Crystal	Symmetry	System	Method	Remark	Result	experiment
Ba₄Y₃LuO₁₀	Cm, monoclinic	-1% biaxial strain in the (010) plane	PET-OMat-S (machine-learned potential)	-	E_strain 1.627 meV/atom; ⟨σ∥⟩ (tension positive) -1.381 GPa	-
Ba2HfTiRh2As4	C222	-	DFT-r2SCAN	without LO-TO splitting	highest phonon wavenumber at q = 0 (without LO–TO splitting) 292 cm^-1	-
ordered AlP₀.₅As₀.₅	P3m1, trigonal	+1.2% biaxial strain in the (0001) plane	DFT-r2SCAN	without LO-TO splitting	highest phonon wavenumber at q = 0 (without LO–TO splitting) 414 cm^-1	-
Ag₂ZnSiSeS₃	P1, triclinic	-	DFT-PBEsol	-	relative permittivity εr (electronic contribution, averaged over directions) 7.339; polarization-averaged long-wavelength refractive index 2.709	-
SrCaW₂O₈	I4̄, tetragonal	-	DFT-PBEsol	doubtful	conduction-band effective mass 3.32 m0	-
Zr₆Cr₃NiIr₂	Cmmm, orthorhombic	-	DFT-PBEsol	-	magnetic moment per atom 0.19 μB/atom	-
PbO	P213	-	vdW-DF-cx	doubtful: this method may have relaxed the cell to another structure than the given one	computed band-gap energy 1.40 eV	PbO (litharge (α, tetragonal), P4/nmm): band gap 1.9 eV
Cs3RbAu2P2	Pm	-3% biaxial strain in the (001) plane	optB88-vdW	-	atomic volume 32.6 Å³ per atom	-